Simulation summary

According to r2SCAN+rVV10, C18H36F6N4NiO6S4 (space group P-1) has a ⟨q_Bader⟩(N) of -1.06 e, a ⟨q_Bader⟩(H) of 0.08 e, a ⟨q_Bader⟩(Ni) of 0.87 e, a ⟨q_Bader⟩(C) of 0.33 e, a ⟨q_Bader⟩(O) of -1.40 e and a ⟨q_Bader⟩(S) of 1.76 e.
At the r2SCAN level, Fe2Rh3Pt4 (space group C2/m) shows a ⟨q_Bader⟩(Fe) of 0.91 e, a ⟨q_Bader⟩(Rh) of -0.02 e and a ⟨q_Bader⟩(Pt) of -0.44 e.
At the r2SCAN level, LaAgGaAl₂ (space group Imm2) shows a ⟨q_Bader⟩(La) of 1.43 e, a ⟨q_Bader⟩(Ag) of -1.08 e, a ⟨q_Bader⟩(Ga) of -1.36 e and a ⟨q_Bader⟩(Al) of 0.51 e.
At the r2SCAN level, Pd₃Ag₂Ga₈ (space group P2/m) shows a ⟨q_Bader⟩(Pd) of -0.70 e, a ⟨q_Bader⟩(Ag) of -0.39 e and a ⟨q_Bader⟩(Ga) of 0.36 e.
At the r2SCAN level, Y8PtSe4S3 (space group R-3m) shows a ⟨q_Bader⟩(Y) of 1.75 e, a ⟨q_Bader⟩(Pt) of -2.65 e, a ⟨q_Bader⟩(Se) of -1.55 e and a ⟨q_Bader⟩(S) of -1.71 e.
At the r2SCAN level, La₃Ag₂In₄ (space group C2/m) shows a ⟨q_Bader⟩(La) of 1.38 e, a ⟨q_Bader⟩(Ag) of -0.81 e and a ⟨q_Bader⟩(In) of -0.63 e.
At the r2SCAN level, Ti4Cr2Ge5 (space group Ibam) shows a ⟨q_Bader⟩(Ti) of 1.23 e, a ⟨q_Bader⟩(Cr) of 0.53 e and a ⟨q_Bader⟩(Ge) of -1.20 e.
At the r2SCAN level, LaPd₃Ge₂ (space group C2/m) shows a ⟨q_Bader⟩(La) of 1.61 e, a ⟨q_Bader⟩(Pd) of -0.50 e and a ⟨q_Bader⟩(Ge) of -0.05 e.